Task: estimate the PBE result for SrCdOTe (space group Cmcm).
Answer: ρ_calc 5.668 g/cm3, mean nearest-neighbour distance 2.520 Å, a 4.299 Å, lattice constant b 14.75 Å, unit-cell edge length c 6.349 Å and mean bond length between the Cd site and its 2 nearest neighbours 2.214 Å